Simulation summary

vdW-DF-C09 predicts that a (100) slab of Au4Ag5In (about 7 Å thick (on the ordered crystal's own axes)) has a work function of 4.41 eV.

r²SCAN predicts that a (100) slab of Mn5Ge (about 7 Å thick, with Fe for the outermost Mn) (remark: doubtful) has a work function of 4.64 eV.

HSE06 gives a (11-20) slab of Ag5Al (about 9 Å thick ({110} on the underlying cubic axes)) a work function of 4.16 eV.

vdW-DF-C09 gives a (101) film of ScAgAs2 (about 11 Å thick (on the ordered crystal's own axes), with Cd for the outermost Ag) a work function of 3.03 eV.

LDA gives a (010)-oriented surface of SrAuP (Cmc21, #36) (11.5 Å film) a work function of 4.17 eV.

HISS predicts that a (100)-oriented surface of ZrGa2Al (I-4m2, #119) (5.8 Å film) has a work function of 4.02 eV.

r2SCAN+SOC predicts that a (110)-oriented surface of Sc2ZrPd (P4/mmm, #123) (4.6 Å film) has a work function of 3.33 eV.

HISS gives a (001)-oriented surface of PtAg8 (I4/mmm, #139) (6.0 Å film) a work function of 4.27 eV.

HSE06 predicts that the (110) surface of NbPdGa (I4mm) (10.2 Å film) has a work function of 4.23 eV.

HSE06 predicts that a (11-20)-oriented surface of ordered Zr0.5Ti0.5As (P63mc, #186) (9.2 Å film) has a work function of 4.06 eV.

r²SCAN gives a (010)-oriented surface of Hf3Se (Cmcm, #63) (10.2 Å film) a work function of 3.79 eV.

GAM predicts that the (010) surface of NiAuSn4 (P21/c) (12.7 Å film) has a work function of 4.10 eV.

EV93 predicts that a (100)-oriented surface of Sc2In3GaN6 (C2/m, #12) (14.4 Å film) has a work function of 3.46 eV.

LDA gives a (11-20)-oriented surface of RhCoNiAl3 (P3m1, #156) (8.2 Å film) a work function of 5.09 eV.

r2SCAN-L gives a (10-10)-oriented surface of Ti6BP2 (P-62m, #189) (22.6 Å film) a work function of 3.81 eV.

r2SCAN+SOC predicts that a (010)-oriented surface of ScAsTe (Pnma, #62) (9.7 Å film) has a work function of 4.61 eV.

sX-LDA gives a (110)-oriented surface of IrRhAl2 (Fm-3m, #225) (10.5 Å film) a work function of 5.17 eV.

rVV10 gives a nanosheet of Ta2NbMo2S10 (Cm, #8) (2 layers) a work function of 6.04 eV.

LDA predicts that a (010)-oriented surface of CuZn3Ga (Cmcm, #63) (11.5 Å film) has a work function of 4.02 eV.

LDA predicts that the (100) surface of Mg2ZnN2 (I4/mmm) (4.7 Å film) has a work function of 4.08 eV.

r²SCAN predicts that a (001) slab of Co2Pt (about 11 Å thick, with Rh for the outermost Co) has a work function of 5.10 eV.

r2SCAN+rVV10 predicts that a nanosheet of MnGeTe3 (R-3, #148) (2 layers) has a work function of 5.12 eV.

HSE06 gives a (010) slab of Ni2GaP (about 8 Å thick (on the ordered crystal's own axes), with Sb for the outermost P) a work function of 4.75 eV.

r²SCAN gives a neutral missing Se atom (next to 3 Hf) in a sheet of Hf2TaSe6 (27-atom cell) (remark: doubtful) a work function of 4.98 eV.

HSE06 predicts that a (110)-oriented surface of V3SiC (Cmcm, #63) (5.8 Å film) has a work function of 3.57 eV.

BEEF-vdW gives a (11-20)-oriented surface of Ti4CuGaN2 (P-6m2, #187) (7.4 Å film) a work function of 3.43 eV.

optB88-vdW gives a (11-20)-oriented surface of La2BiTe (R-3m, #166) (9.2 Å film) a work function of 3.40 eV.

r²SCAN predicts that a (101)-oriented surface of MgHf4In5 (P4/mmm, #123) (12.2 Å film) has a work function of 3.71 eV.

mBEEF gives a (11-20)-oriented surface of Ba2Rh (P-3m1, #164) (11.1 Å film) a work function of 2.23 eV.

SOGGA predicts that a (100)-oriented surface of Ni3Al2 (Fdd2, #43) (6.3 Å film) (remark: doubtful: the cells may differ in a second way, such as a distortion that only some of them made, so their differences needn't come from the stated change) has a work function of 4.80 eV.

GGA-PBEsol predicts that a (100)-oriented surface of Pt7Sn3 (C2/m, #12) (7.6 Å film) has a work function of 4.58 eV.

GGA-PBEsol gives a (110)-oriented surface of Au8Ge (I4/mmm, #139) (6.2 Å film) a work function of 5.25 eV.